{"compound": "Ag2InF5", "space_group": "Cmcm", "method": "hybrid DFT (HSE06)", "electronic contribution to the dielectric constant": 2.34, "refractive index": 1.53, "birefringence magnitude": 0.044, "R (below E_g)": 0.044, "clamped-ion polarisability [Å³ per formula unit]": 10.2}
{"compound": "Ca2YSbO6", "space_group": "R-3", "method": "DFT (r2SCAN)", "electronic contribution to the dielectric constant": 3.65, "ε_0 − ε_∞": 13.7, "refractive index": 1.91, "birefringence magnitude": 0.031, "R (below E_g)": 0.098, "clamped-ion polarisability [Å³ per formula unit]": 15.0}
{"compound": "Al₄As₄CdS", "space_group": "R3m", "method": "DFT (r2SCAN)", "electronic contribution to the dielectric constant": 7.69, "ε_0 − ε_∞": 2.46, "refractive index": 2.77, "birefringence magnitude": 0.016, "R (below E_g)": 0.221, "clamped-ion polarisability [Å³ per formula unit]": 38.3}
{"compound": "Li8IrO6", "space_group": "R-3", "method": "hybrid DFT (HSE06)", "electronic contribution to the dielectric constant": 3.65, "refractive index": 1.91, "birefringence magnitude": 0.031, "R (below E_g)": 0.098, "clamped-ion polarisability [Å³ per formula unit]": 14.0}
{"compound": "In₂O₆W", "space_group": "P4₂/mnm", "method": "hybrid DFT (HSE06)", "electronic contribution to the dielectric constant": 4.59, "refractive index": 2.14, "birefringence magnitude": 0.102, "R (below E_g)": 0.132, "clamped-ion polarisability [Å³ per formula unit]": 14.4}
{"compound": "AgF₅Ge", "space_group": "C2/c", "method": "hybrid DFT (HSE06)", "electronic contribution to the dielectric constant": 2.10, "refractive index": 1.45, "birefringence magnitude": 0.033, "R (below E_g)": 0.034, "clamped-ion polarisability [Å³ per formula unit]": 6.68}
{"compound": "bismuth indate (BiInO₃)", "space_group": "Pnma", "method": "hybrid DFT (HSE06)", "electronic contribution to the dielectric constant": 5.39, "refractive index": 2.32, "birefringence magnitude": 0.051, "R (below E_g)": 0.158, "clamped-ion polarisability [Å³ per formula unit]": 9.74}
{"compound": "MgNi₂O₆Te", "space_group": "P2₁/c", "method": "r²SCAN+U and HSE06", "electronic contribution to the dielectric constant": 3.92, "ε_0 − ε_∞": 12.3, "refractive index": 1.98, "birefringence magnitude": 0.085, "R (below E_g)": 0.108, "clamped-ion polarisability [Å³ per formula unit]": 12.3}